First-principles data

Task: estimate the r²SCAN result for K$_2$Cd$_3$Pb in P6$_3$/mmc, hexagonal.
Answer: magnetization M 0.00 μ_B/atom

Task: estimate the r2SCAN+rVV10 result for Sb$_4$Te$_3$ in R$\bar{3}$m, rhombohedral.
Answer: magnetization M 0.00 μ_B/atom